First-principles data

Pb2ZrSnO6 in Amm2
functional: HSE06
remark: doubtful: it includes the strain energy of another functional's geometry
E − E(Pmm2 ordering): -6.637 meV atom⁻¹

ordered PbS₀.₂₅Se₀.₇₅ in Imma, No. 74
functional: r²SCAN
remark: doubtful: the cells may differ in a second way, such as a distortion that only some of them made, so their differences needn't come from the stated change
E − E(Pmm2 ordering): -0.656 meV atom⁻¹

ordered InP₀.₅Sb₀.₅ in P4̄m2, No. 115, P-4m2 order with 50% unlike pairs
functional: LDA
remark: doubtful: it includes the strain energy of another functional's geometry
E − E(Pmm2 ordering): -0.163 meV atom⁻¹

ordered Ga₀.₇₅Al₀.₂₅As in Pc, No. 7
functional: PBEsol
E − E(Pmm2 ordering): 0.018 meV atom⁻¹

lead mercury zinc telluride (PbHg₂ZnTe₄) in Aem2, No. 39
functional: PBEsol
E − E(Pmm2 ordering): 13.94 meV atom⁻¹

AgCd2AlTe4 in Amm2
functional: PBEsol
E − E(Pmm2 ordering): -14.69 meV atom⁻¹

ordered WS₁.₅Se₀.₅ in P2₁/m, No. 11
functional: PET-OMat-S+D3(BJ) (machine-learned potential)
E − E(Pmm2 ordering): -0.948 meV atom⁻¹

ordered In₀.₅Ga₀.₅P₀.₅Sb₀.₅ in Ima2, No. 46
functional: PBE
E − E(Pmm2 ordering): 2.926 meV atom⁻¹